{"formula": "Au(001) on YB6(111) (calcium hexaboride structure)", "xc": "r2SCAN+rVV10", "separation work [J/m2]": 1.97, "interfacial work of adhesion (bounded above by 2γ of the metal) [J/m2]": 1.97, "contact angle (CA) [deg]": 66, "interlayer distance at the interface [Å]": 1.76}
{"formula": "I4/m Hf5Te4(110) on P6/mmm HfB2(10-11)", "xc": "r2SCAN+rVV10", "ideal work of separation (W_sep) [J/m2]": 1.75, "shortest interatomic distance across the interface [Å]": 2.37, "ΔΦ (Hf5Te4 relative to HfB2) [eV]": -0.88}
{"formula": "tetragonal BaTiO3(110)/half-Heusler YPtSb(110) interface", "xc": "r2SCAN+rVV10", "ideal work of separation (W_sep) [J/m2]": 1.39, "shortest interatomic distance across the interface [Å]": 2.17, "interface dipole potential step ΔV [eV]": -0.33}
{"formula": "R-3m Tl2O(0001) on P-3m1 HfS2(0001)", "xc": "r2SCAN+rVV10", "ideal work of separation (W_sep) [J/m2]": 0.37, "shortest interatomic distance across the interface [Å]": 3.73, "interface dipole potential step ΔV [eV]": -0.59}
{"formula": "hexagonal MgB2(0001)/tetragonal MnF2(100) interface", "xc": "r2SCAN+rVV10", "remark": "this method failed a lab check: work of separation", "ideal work of separation (W_sep) [J/m2]": 1.39}
{"formula": "I4/mcm Fe2B(001) on R-3c RhF3(01-12)", "xc": "r2SCAN+rVV10", "remark": "this method failed a lab check: work of separation", "ideal work of separation (W_sep) [J/m2]": 2.45}
{"formula": "cubic YSb(100)/zinc-blende AlSb(100) interface", "xc": "r2SCAN+rVV10", "remark": "this method failed a lab check: work of separation", "ideal work of separation (W_sep) [J/m2]": 1.18}
{"formula": "Ag(111)/PbO(001) (litharge type) stack", "xc": "r2SCAN+rVV10", "remark": "this method failed a lab check: a work of adhesion's change between two substrates", "separation work [J/m2]": 0.58, "interfacial work of adhesion (bounded above by 2γ of the metal) [J/m2]": 0.58, "contact angle (CA) [deg]": 122}
{"formula": "rhombohedral HgIn(01-12)/rhombohedral BaTiF6(01-12) interface", "xc": "r2SCAN+rVV10", "remark": "this method failed a lab check: work of separation", "ideal work of separation (W_sep) [J/m2]": 0.34}
{"formula": "tetragonal HgCdTe2(100) [zincblende (110)]/scheelite-type ZrGeO4(112) interface", "xc": "r2SCAN+rVV10", "ideal work of separation (W_sep) [J/m2]": 0.63, "shortest interatomic distance across the interface [Å]": 2.20, "interface dipole potential step ΔV [eV]": -0.60}
{"formula": "tetragonal Sn(110)/rhombohedral Sb2TeSe2(0001) interface", "xc": "r2SCAN+rVV10", "remark": "this method failed a lab check: work of separation", "ideal work of separation (W_sep) [J/m2]": 0.38}
{"formula": "hexagonal MoS2(0001)/tetragonal KN3(112) interface", "xc": "r2SCAN+rVV10", "ideal work of separation (W_sep) [J/m2]": 0.28, "shortest interatomic distance across the interface [Å]": 3.07, "interface dipole potential step ΔV [eV]": 0.27}